First-principles data

Q: What does PBEsol+D3(BJ) give for C22Br14 (C2/m)?
A: The mean electron effective mass is 1.34 m_e.

Task: estimate the rVV10 result for C2Cl3N (P2_1/c, monoclinic) (at a pressure of 1.5 GPa).
Answer: mean electron effective mass 1.41 m_e

Task: estimate the DFT-r2SCAN result for a 2D sheet of Sb2SeS2 (ε_biax = +3% in plane).
Answer: mean electron effective mass 0.24 m_e

Task: estimate the DFT (LDA) result for CsNaInBi (R3m, rhombohedral).
Answer: mean electron effective mass 0.33 m_e

Task: estimate the GLLB-SC result for NaFeAlH6 (P312) (-1.5% biaxial strain in the (0001) plane).
Answer: mean electron effective mass 1.10 m_e

Q: What does r²SCAN+D3(BJ) give for C9H5N (P-1) (+3% biaxial strain in the (010) plane) (remark: doubtful: the cell may not be fully relaxed)?
A: The mean electron effective mass is 2.10 m_e.

Task: estimate the DFT-PBEsol result for BaScAgSe3 (P2_1/m, monoclinic) (-0.8% isotropic strain within the (001) plane).
Answer: mean electron effective mass 0.48 m_e

Task: estimate the DFT-r2SCAN result for Sr4ZnCdSn4O2S12 (P-4).
Answer: mean electron effective mass 0.27 m_e

Q: What does DFT-r2SCAN give for Cs4Li3AgTi2Te8 (C2, monoclinic) ((001) plane strained biaxially by +2%, remaining dimensions unchanged)?
A: The mean electron effective mass is 2.05 m_e.

Task: estimate the TASK result for HfSe2 (P4_2/nmc, tetragonal).
Answer: mean electron effective mass 0.49 m_e

Q: What does DFT (LDA) give for Ga4Al2P3As3 (Pm) (+3.6% uniaxial strain along [100]) (remark: doubtful)?
A: The mean electron effective mass is 0.18 m_e.

Q: What does DFT-PBEsol give for zircon LuVO4 (-3% isotropic strain within the (001) plane)?
A: The mean electron effective mass is 1.07 m_e.

Task: estimate the DFT-HSE06 result for Sr2MoCdO6 (Fm-3m, cubic).
Answer: mean electron effective mass 1.96 m_e

Q: What does mBEEF give for Ag2MnTeO6 (R3, rhombohedral)?
A: The mean electron effective mass is 0.55 m_e.

Task: estimate the AM05 result for Mg2Pb2Zn3S7 (Cm, monoclinic).
Answer: mean electron effective mass 0.79 m_e

Task: estimate the mBJ result for ordered Al2Se2Te0.5S0.5 (Pmm2, orthorhombic).
Answer: mean electron effective mass 0.56 m_e

Q: What does DFT-r2SCAN give for cubic ScPb2TaO6 (at a pressure of 3 GPa)?
A: The mean electron effective mass is 0.29 m_e.

Task: estimate the r²SCAN+D4+SOC result for LiSb3O4Br2 (Amm2, orthorhombic).
Answer: mean electron effective mass 0.56 m_e

Task: estimate the optB88-vdW+U result for Ag2ZnSiTe4 (I-4).
Answer: mean electron effective mass 0.06 m_e

Q: What does DFT-r2SCAN give for C6H7N3O3 (P2_1/c, monoclinic) (+0.8% isotropic strain within the (001) plane) (remark: doubtful)?
A: The mean electron effective mass is 4.71 m_e.

Q: What does rev-vdW-DF2 give for PdTeO3 (P2_1/m, monoclinic)?
A: The mean electron effective mass is 0.71 m_e.

Q: What does r²SCAN+rVV10 give for CdNi2Br6 (P-31m, trigonal) (remark: doubtful)?
A: The mean electron effective mass is 1.88 m_e.

Task: estimate the DFT-r2SCAN result for PbSrTi2O6 (P4/mmm, tetragonal) (at a pressure of 6 GPa) (remark: doubtful).
Answer: mean electron effective mass 0.65 m_e

Q: What does rVV10 give for C10H4Br2N4S4 (P2_1/c, monoclinic)?
A: The mean electron effective mass is 1.64 m_e.

Q: What does mBJ give for Sr5Ge3O8 (I4mm, tetragonal)?
A: The mean electron effective mass is 0.50 m_e.

Q: What does DFT-r2SCAN give for half-Heusler TiPtGe (+1.2% isotropic strain within the (110) plane) (remark: doubtful)?
A: The mean electron effective mass is 0.56 m_e.

Task: estimate the rSCAN result for SnBr2 (Pnma, orthorhombic) (-3% [001] uniaxial strain).
Answer: mean electron effective mass 0.54 m_e

Task: estimate the r²SCAN+D3(BJ) result for KSbCl4 (C2/m, monoclinic) (remark: doubtful).
Answer: mean electron effective mass 0.79 m_e

Q: What does HSE06+D3(BJ) give for C20H17N3O3 (P1, triclinic) (at a pressure of 0.5 GPa) (remark: doubtful)?
A: The mean electron effective mass is 4.11 m_e.

Task: estimate the DFT-PBEsol result for Cs2CdAsH (P21/m).
Answer: mean electron effective mass 0.37 m_e

Q: What does DFT-r2SCAN give for Cu2SiSe3 (Cc, monoclinic) ((010) plane strained biaxially by -2.4%, remaining dimensions unchanged)?
A: The mean electron effective mass is 0.14 m_e.

Q: What does SOGGA give for phenanthrene (C14H10) (at a pressure of 1 GPa) (remark: doubtful)?
A: The mean electron effective mass is 2.68 m_e.